Simulation summary

Within HSE, the (111) surface plane of Hf$_{3}$Si (space group No. 221) (7.3 Å thick film) (remark: doubtful: it includes the strain energy of another functional's geometry) is found to have a γ$_{surf}$ of 1.76 J/m^2.

Within r2SCAN+SOC, a substitutional Pb impurity at the Mg site (Pb$_{Mg}$) in MgY$_{3}$O (space group No. 166) (substituted fraction x = 1/7) is found to have a density of states within about 0.4 eV of the Fermi energy of 0.550 states/eV per atom.